{"formula": "Al vacancy near the pseudomorphic Al0.5Ga0.5N/GaN(0001) interface", "case": "GaN (000-1) N-face against Al0.5Ga0.5N, interface 2, 3.5 Å into Al0.5Ga0.5N, site bonded to 4 N", "xc": "DFT (r2SCAN)", "remark": "one site in one model; one charge is only metastable; a broken-symmetry spin state; the same calculation in HSE06 missed its lab check", "thermodynamic charge transition level ε(+1/0) referenced to the GaN valence band maximum [eV]": -0.12}
{"formula": "O on N's site with added H near the interface of Al2SiO5 on GaN(0001)", "case": "4.1 Å from the Al2SiO5/Ga-face GaN(0001) interface (interface 1), on the GaN side", "xc": "HISS", "remark": "one site in one model; one charge is only metastable; its depth differs with its charge; the same calculation in HSE06 missed its lab check", "thermodynamic charge transition level ε(+2/+1) referenced to the GaN valence band maximum [eV]": 4.13}